Simulation summary

HSE06 run on wurtzite gallium nitride (space group P63mc, no. 186), defect pair of Li on the Ga site and B on the Ga site (Li(Ga)–B(Ga)), charge -1, spin 1/2, about C1 symmetry, nucleus: Ga with 4 N at 1.92 to 2.02 Å, 2.02 Å from the atom with the most spin (remark: the isotropic part lacks core polarization) finished: principal ⁶⁹Ga hyperfine value (smallest in size) = -82.7 MHz, principal ⁶⁹Ga hyperfine value (middle in size) = -87.7 MHz, principal ⁶⁹Ga hyperfine value (largest in size) = -93.0 MHz